We ran HSE06 on NbO2Br [P4/nmm] and found that its theoretical band gap is 2.48 eV.
When PdO2 [Pnnm] (temperature: 600, doping: 21) is calculated with r2SCAN with spin-orbit coupling, the peak power factor with electrons at 600 K for 10 fs is 65.6 μW/(cm K²), the peak power factor with electrons at 600 K for 10 fs along the best axis is 78.4 μW/(cm K²), the conductivity mass with 10²¹ holes per cm³ at 600 K is 2.57 mₑ, the peak power factor with holes at 600 K for 10 fs is 72.7 μW/(cm K²) and the peak power factor with holes at 600 K for 10 fs along the best axis is 111.1 μW/(cm K²).